Relaxed structures from a DFT study of these cases:
- H in place of one Si atom in the top plane of the Si/Ti-terminated C54-TiSi2(131) surface; axes a < b < c, H sits at the side of the vacancy
- H in place of one Si atom 0.5 Å below the Si/Ti-terminated C54-TiSi2(131) surface; axes a < b < c, H sits at the side of the vacancy
- H in place of one Si atom 2.8 Å below the Si/Ti-terminated C54-TiSi2(131) surface; axes a < b < c, H sits at the side of the vacancy
- H in place of one Si atom 4.6 Å below the Si/Ti-terminated C54-TiSi2(131) surface; axes a < b < c, H sits at the side of the vacancy

They can include metastable forms, forms that only their symmetry keeps from distorting, and reference structures, such as a clean host or a free molecule. Many lattices were held, and may come from another functional. Learned potentials proposed many of the starting structures, and made any amorphous part.

A slab (1 H, 39 Si and 20 Ti atoms), relaxed in rev-vdW-DF2 with the first 18 atoms held:
60
Lattice="8.3057 0 0 -4.139 8.8658 0 0 0 23.3" pbc="T T F"
Si -1.577 3.965 5.5
Si 1.216 3.954 5.54
Ti 3.972 3.96 5.52
Ti -2.25 8.393 5.52
Si 0.507 8.398 5.5
Si 3.299 8.387 5.54
Si 0.493 1.588 6.075
Si 3.285 1.577 6.115
Ti 6.042 1.582 6.095
Ti -0.18 6.015 6.095
Si 2.576 6.021 6.075
Si 5.368 6.01 6.115
Ti -0.194 3.316 7.821
Si 2.562 3.321 7.801
Si 5.355 3.31 7.841
Si -0.868 7.743 7.841
Ti 1.889 7.749 7.821
Si 4.646 7.754 7.801
Si 4.609 0.958 8.325
Si -1.614 5.39 8.322
Ti 1.865 0.941 8.367
Si 7.422 0.933 8.384
Si 1.198 5.367 8.384
Ti 3.947 5.374 8.361
Si 1.185 2.66 10.137
Ti 3.952 2.673 10.105
Si 6.706 2.671 10.091
Ti -2.269 7.106 10.109
Si 0.478 7.106 10.089
Si 3.267 7.099 10.124
Si 0.468 0.296 10.676
Si 3.254 0.296 10.698
Ti 6.001 0.294 10.691
Ti -0.212 4.734 10.687
Si 2.549 4.739 10.662
Si 5.332 4.736 10.678
Ti -0.214 2.041 12.405
Si 2.543 2.036 12.382
Si 5.318 2.016 12.428
Ti 1.87 6.47 12.409
Si 4.627 6.479 12.392
Si -0.894 6.458 12.464
Si -1.635 4.077 12.963
Ti 3.93 4.102 12.964
Ti -2.287 8.536 13.025
Si 0.428 8.509 12.972
Si 1.208 4.075 13.061
Si 3.302 8.503 13.058
Si 6.637 1.473 14.59
Si 0.378 5.864 14.578
Si 1.164 1.45 14.668
Ti -2.285 5.835 14.654
Si 3.255 5.825 14.706
Ti 3.971 1.35 14.755
Ti -0.258 3.46 15.23
Si 2.56 3.502 15.244
Ti 1.774 7.941 15.199
Si 4.537 7.906 15.222
Si 5.27 3.517 15.266
H 4.548 0.078 16.053

A slab (1 H, 39 Si and 20 Ti atoms), relaxed in rev-vdW-DF2 with the first 18 atoms held:
60
Lattice="8.3057 0 0 -4.139 8.8658 0 0 0 23.3" pbc="T T F"
Si -1.577 3.965 5.5
Si 1.216 3.954 5.54
Ti 3.972 3.96 5.52
Ti -2.25 8.393 5.52
Si 0.507 8.398 5.5
Si 3.299 8.387 5.54
Si 0.493 1.588 6.075
Si 3.285 1.577 6.115
Ti 6.042 1.582 6.095
Ti -0.18 6.015 6.095
Si 2.576 6.021 6.075
Si 5.368 6.01 6.115
Ti -0.194 3.316 7.821
Si 2.562 3.321 7.801
Si 5.355 3.31 7.841
Si -0.868 7.743 7.841
Ti 1.889 7.749 7.821
Si 4.646 7.754 7.801
Si 4.608 0.958 8.333
Si -1.614 5.392 8.312
Ti 1.865 0.94 8.362
Si 7.425 0.93 8.383
Si 1.199 5.366 8.383
Ti 3.946 5.376 8.36
Si 1.193 2.661 10.137
Ti 3.941 2.671 10.12
Si 6.705 2.665 10.077
Ti -2.267 7.111 10.101
Si 0.487 7.107 10.102
Si 3.28 7.093 10.139
Si 0.469 0.298 10.671
Si 3.246 0.302 10.714
Ti 6.027 0.286 10.703
Ti -0.209 4.719 10.661
Si 2.541 4.745 10.657
Si 5.338 4.734 10.659
Ti -0.245 2.033 12.404
Si 5.296 2.009 12.396
Si -0.865 6.429 12.439
Si 4.657 6.457 12.382
Si 2.479 2.031 12.483
Ti 1.909 6.48 12.473
Si -1.657 4.056 12.894
Ti 3.928 4.085 12.919
Si 1.183 4.072 12.989
Ti -2.274 8.507 12.998
Si 0.444 8.503 12.954
Si 3.395 8.508 13.163
Si 6.56 1.421 14.647
Ti -2.239 5.729 14.643
Ti 3.891 1.37 14.672
Si 0.364 5.872 14.682
Si 3.383 5.766 14.758
Ti -0.25 3.415 15.106
Si 2.506 3.527 15.147
Ti 1.823 7.858 15.241
Si 5.2 3.47 15.27
Si 4.655 7.777 15.323
Si -1.081 7.947 15.324
H -0.687 1.678 15.855

A slab (1 H, 39 Si and 20 Ti atoms), relaxed in rev-vdW-DF2 with the first 18 atoms held:
60
Lattice="8.3057 0 0 -4.139 8.8658 0 0 0 23.3" pbc="T T F"
Si -1.577 3.965 5.5
Si 1.216 3.954 5.54
Ti 3.972 3.96 5.52
Ti -2.25 8.393 5.52
Si 0.507 8.398 5.5
Si 3.299 8.387 5.54
Si 0.493 1.588 6.075
Si 3.285 1.577 6.115
Ti 6.042 1.582 6.095
Ti -0.18 6.015 6.095
Si 2.576 6.021 6.075
Si 5.368 6.01 6.115
Ti -0.194 3.316 7.821
Si 2.562 3.321 7.801
Si 5.355 3.31 7.841
Si -0.868 7.743 7.841
Ti 1.889 7.749 7.821
Si 4.646 7.754 7.801
Si 4.606 0.958 8.33
Si -1.612 5.39 8.319
Ti 1.865 0.939 8.361
Si 7.424 0.933 8.386
Si 1.198 5.367 8.383
Ti 3.949 5.375 8.361
Si 1.189 2.66 10.134
Ti 3.943 2.668 10.121
Si 6.699 2.674 10.082
Ti -2.269 7.111 10.102
Si 0.485 7.104 10.096
Si 3.277 7.094 10.131
Si 0.474 0.3 10.682
Si 3.249 0.3 10.7
Ti 6.019 0.294 10.687
Ti -0.206 4.721 10.677
Si 2.547 4.742 10.653
Si 5.338 4.735 10.675
Ti -0.249 2.046 12.401
Si 2.501 2.027 12.429
Si 5.347 2.01 12.449
Si -0.87 6.452 12.434
Ti 1.891 6.465 12.436
Si 4.646 6.476 12.383
Si -1.645 4.094 12.94
Ti 3.928 4.094 12.941
Si 0.462 8.505 12.94
Si 1.186 4.046 13.017
Ti -2.272 8.521 13.067
Si 3.346 8.516 13.088
Ti 3.929 1.388 14.643
Si 6.63 1.415 14.672
Ti -2.275 5.832 14.668
Si 0.404 5.837 14.663
Si 3.307 5.766 14.727
H 2.261 0.506 14.784
Ti -0.22 3.431 15.185
Si 2.495 3.509 15.16
Ti 1.827 7.898 15.208
Si 5.288 3.494 15.253
Si 4.466 7.798 15.277
Si -0.884 7.89 15.336

A slab (1 H, 39 Si and 20 Ti atoms), relaxed in rev-vdW-DF2 with the first 18 atoms held:
60
Lattice="8.3057 0 0 -4.139 8.8658 0 0 0 23.3" pbc="T T F"
Si -1.577 3.965 5.5
Si 1.216 3.954 5.54
Ti 3.972 3.96 5.52
Ti -2.25 8.393 5.52
Si 0.507 8.398 5.5
Si 3.299 8.387 5.54
Si 0.493 1.588 6.075
Si 3.285 1.577 6.115
Ti 6.042 1.582 6.095
Ti -0.18 6.015 6.095
Si 2.576 6.021 6.075
Si 5.368 6.01 6.115
Ti -0.194 3.316 7.821
Si 2.562 3.321 7.801
Si 5.355 3.31 7.841
Si -0.868 7.743 7.841
Ti 1.889 7.749 7.821
Si 4.646 7.754 7.801
Si 4.606 0.957 8.33
Si -1.611 5.39 8.317
Ti 1.867 0.938 8.364
Si 7.421 0.933 8.377
Si 1.199 5.366 8.384
Ti 3.947 5.374 8.363
Si 1.191 2.657 10.137
Ti 3.941 2.671 10.119
Si 6.705 2.659 10.089
Ti -2.272 7.108 10.104
Si 0.485 7.101 10.103
Si 3.275 7.095 10.136
Si 0.473 0.3 10.671
Si 3.249 0.302 10.706
Ti 6.015 0.286 10.69
Ti -0.207 4.713 10.665
Si 2.542 4.741 10.659
Si 5.339 4.728 10.66
Ti -0.234 2.03 12.413
Si -0.866 6.428 12.434
Si 4.654 6.458 12.366
Si 2.485 2.035 12.474
Si 5.333 1.992 12.454
Ti 1.899 6.47 12.462
Si -1.646 4.059 12.902
Ti 3.925 4.092 12.934
Si 1.174 4.069 13.008
Ti -2.276 8.51 12.988
Si 0.445 8.5 12.951
Si 3.364 8.508 13.126
Ti -2.242 5.714 14.647
Ti 3.893 1.362 14.665
Si 6.566 1.443 14.655
Si 0.353 5.884 14.697
Si 3.329 5.754 14.76
Si 2.482 3.489 15.138
Ti -0.251 3.445 15.157
Si -3.601 7.75 15.15
Ti 1.867 7.875 15.217
Si 5.211 3.456 15.282
Si -1.029 7.923 15.316
H 3.788 8.428 16.237

A slab (1 H, 39 Si and 20 Ti atoms), relaxed in rev-vdW-DF2 with the first 18 atoms held:
60
Lattice="8.3057 0 0 -4.139 8.8658 0 0 0 23.3" pbc="T T F"
Si -1.577 3.965 5.5
Si 1.216 3.954 5.54
Ti 3.972 3.96 5.52
Ti -2.25 8.393 5.52
Si 0.507 8.398 5.5
Si 3.299 8.387 5.54
Si 0.493 1.588 6.075
Si 3.285 1.577 6.115
Ti 6.042 1.582 6.095
Ti -0.18 6.015 6.095
Si 2.576 6.021 6.075
Si 5.368 6.01 6.115
Ti -0.194 3.316 7.821
Si 2.562 3.321 7.801
Si 5.355 3.31 7.841
Si -0.868 7.743 7.841
Ti 1.889 7.749 7.821
Si 4.646 7.754 7.801
Si 4.607 0.947 8.332
Si -1.618 5.39 8.325
Ti 1.87 0.946 8.365
Si 7.423 0.93 8.416
Si 1.197 5.365 8.38
Ti 3.948 5.369 8.371
Si 1.193 2.675 10.13
Ti 3.922 2.688 10.067
Si 6.655 2.697 10.054
Ti -2.258 7.088 10.129
Si 0.494 7.098 10.102
Si 3.274 7.102 10.14
Si 0.489 0.297 10.647
Si 3.312 0.306 10.72
Ti 6.039 0.297 10.719
Ti -0.222 4.728 10.679
Si 2.554 4.752 10.693
Si 5.331 4.685 10.767
H 6.361 1.921 11.65
Si 2.618 2.047 12.374
Ti -0.173 2.051 12.383
Si 4.616 6.48 12.39
Si -0.87 6.45 12.483
Ti 1.86 6.485 12.453
Si -1.641 4.14 12.899
Si 0.381 8.554 12.927
Si 1.191 4.088 13.034
Ti 3.944 4.094 13.041
Ti -2.298 8.545 12.974
Si 3.326 8.509 13.092
Si 6.096 1.666 13.867
Si 1.112 1.394 14.703
Ti 3.788 1.397 14.736
Ti -2.314 5.813 14.68
Si 3.235 5.863 14.728
Si 0.361 5.852 14.779
Ti -0.419 3.393 15.124
Ti 1.81 7.978 15.139
Si 2.422 3.528 15.243
Si -0.968 7.896 15.295
Si 4.563 7.949 15.26
Si 5.169 3.472 15.367

A slab (1 H, 39 Si and 20 Ti atoms), relaxed in rev-vdW-DF2 with the first 18 atoms held:
60
Lattice="8.3057 0 0 -4.139 8.8658 0 0 0 23.3" pbc="T T F"
Si -1.577 3.965 5.5
Si 1.216 3.954 5.54
Ti 3.972 3.96 5.52
Ti -2.25 8.393 5.52
Si 0.507 8.398 5.5
Si 3.299 8.387 5.54
Si 0.493 1.588 6.075
Si 3.285 1.577 6.115
Ti 6.042 1.582 6.095
Ti -0.18 6.015 6.095
Si 2.576 6.021 6.075
Si 5.368 6.01 6.115
Ti -0.194 3.316 7.821
Si 2.562 3.321 7.801
Si 5.355 3.31 7.841
Si -0.868 7.743 7.841
Ti 1.889 7.749 7.821
Si 4.646 7.754 7.801
Si 4.615 0.947 8.328
Si -1.617 5.386 8.324
Ti 1.864 0.941 8.362
Si 7.418 0.934 8.375
Si 1.199 5.365 8.386
Ti 3.942 5.376 8.364
Si 1.195 2.67 10.134
Ti 3.933 2.673 10.078
Si 6.738 2.681 10.075
Ti -2.276 7.09 10.107
Si 0.494 7.122 10.105
Si 3.259 7.11 10.142
Si 0.468 0.286 10.664
Si 3.247 0.284 10.707
Ti -0.209 4.733 10.687
Si 2.557 4.747 10.684
Si 5.331 4.707 10.713
Ti 5.99 0.352 10.762
H 5.075 1.878 11.33
Ti -0.14 2.046 12.399
Si 2.561 2.044 12.386
Si 4.609 6.467 12.387
Si -0.876 6.427 12.481
Ti 1.868 6.461 12.461
Si -1.67 4.089 12.868
Si 0.384 8.507 12.941
Ti 3.949 4.067 12.997
Ti -2.28 8.519 12.97
Si 1.197 4.081 13.052
Si 3.328 8.508 13.067
Si 5.746 1.815 13.186
Si 1.151 1.386 14.714
Ti 3.821 1.374 14.72
Ti -2.309 5.789 14.671
Si 3.27 5.813 14.74
Si 0.354 5.82 14.799
Ti -0.453 3.356 15.089
Ti 1.834 7.931 15.112
Si 4.568 7.95 15.226
Si 2.466 3.499 15.268
Si -0.978 7.883 15.315
Si 5.123 3.461 15.364

A slab (1 H, 39 Si and 20 Ti atoms), relaxed in rev-vdW-DF2 with the first 18 atoms held:
60
Lattice="8.3057 0 0 -4.139 8.8658 0 0 0 23.3" pbc="T T F"
Si -1.577 3.965 5.5
Si 1.216 3.954 5.54
Ti 3.972 3.96 5.52
Ti -2.25 8.393 5.52
Si 0.507 8.398 5.5
Si 3.299 8.387 5.54
Si 0.493 1.588 6.075
Si 3.285 1.577 6.115
Ti 6.042 1.582 6.095
Ti -0.18 6.015 6.095
Si 2.576 6.021 6.075
Si 5.368 6.01 6.115
Ti -0.194 3.316 7.821
Si 2.562 3.321 7.801
Si 5.355 3.31 7.841
Si -0.868 7.743 7.841
Ti 1.889 7.749 7.821
Si 4.646 7.754 7.801
Si 4.61 0.95 8.315
Si -1.652 5.374 8.319
Ti 3.926 5.378 8.307
Ti 1.869 0.937 8.355
Si 7.418 0.939 8.401
Si 1.204 5.362 8.375
Si 1.208 2.683 10.121
Ti 3.982 2.671 10.097
Si 6.7 2.666 10.074
Ti -2.246 7.072 10.127
Si 0.499 7.101 10.074
Si 3.318 7.072 10.127
H -2.025 5.21 10.425
Si 0.479 0.319 10.651
Si 3.259 0.3 10.668
Ti 6.024 0.271 10.677
Ti -0.212 4.734 10.664
Si 2.711 4.755 10.699
Si 4.584 6.442 12.337
Ti -0.224 2.026 12.43
Si 2.533 2.041 12.368
Si 5.331 2.042 12.399
Ti 1.836 6.467 12.421
Si -0.895 6.438 12.45
Si -1.69 4.081 12.877
Ti -2.308 8.533 12.936
Si 0.427 8.524 12.932
Si 1.188 4.065 13.041
Si 3.291 8.468 13.029
Ti 3.887 4.084 13.072
Ti 3.906 1.397 14.648
Si 6.548 1.43 14.607
Ti -2.338 5.806 14.605
Si 1.198 1.391 14.692
Si 0.316 5.864 14.663
Si 3.226 5.88 14.697
Ti -0.299 3.442 15.2
Si -3.703 7.938 15.229
Ti 1.764 7.892 15.217
Si 2.441 3.496 15.263
Si 5.299 3.482 15.3
Si -1.024 7.936 15.255

A slab (1 H, 39 Si and 20 Ti atoms), relaxed in rev-vdW-DF2 with the first 18 atoms held:
60
Lattice="8.3057 0 0 -4.139 8.8658 0 0 0 23.3" pbc="T T F"
Si -1.577 3.965 5.5
Si 1.216 3.954 5.54
Ti 3.972 3.96 5.52
Ti -2.25 8.393 5.52
Si 0.507 8.398 5.5
Si 3.299 8.387 5.54
Si 0.493 1.588 6.075
Si 3.285 1.577 6.115
Ti 6.042 1.582 6.095
Ti -0.18 6.015 6.095
Si 2.576 6.021 6.075
Si 5.368 6.01 6.115
Ti -0.194 3.316 7.821
Si 2.562 3.321 7.801
Si 5.355 3.31 7.841
Si -0.868 7.743 7.841
Ti 1.889 7.749 7.821
Si 4.646 7.754 7.801
Si 4.613 0.955 8.322
Ti 3.926 5.379 8.3
Ti 1.869 0.937 8.365
Si 7.417 0.941 8.421
Si -1.664 5.345 8.412
Si 1.185 5.374 8.367
Si 1.194 2.668 10.126
Ti 3.973 2.686 10.128
Si 6.675 2.7 10.089
Ti -2.269 7.104 10.128
Si 0.496 7.106 10.086
Si 3.339 7.059 10.149
Si 2.57 4.761 10.615
Si 0.474 0.322 10.663
Si 3.259 0.301 10.673
Ti 6.028 0.274 10.681
Ti -0.185 4.728 10.659
H 4.347 4.273 11.13
Ti -0.225 2.037 12.438
Si 2.529 2.042 12.375
Si 5.342 2.012 12.436
Si -0.933 6.437 12.399
Ti 1.847 6.462 12.411
Si 4.592 6.497 12.369
Si -1.694 4.092 12.853
Si 0.426 8.504 12.938
Si 1.185 4.073 13.018
Ti 3.906 4.103 12.973
Si 3.281 8.486 13.048
Ti -2.301 8.553 12.97
Ti 3.905 1.381 14.65
Si 6.542 1.429 14.641
Ti -2.328 5.804 14.619
Si 0.314 5.867 14.617
Si 1.182 1.401 14.717
Si 3.248 5.855 14.687
Ti -0.312 3.449 15.183
Si 2.477 3.495 15.206
Ti 1.77 7.875 15.218
Si 4.595 7.931 15.243
Si 5.242 3.492 15.272
Si -1.008 7.927 15.277
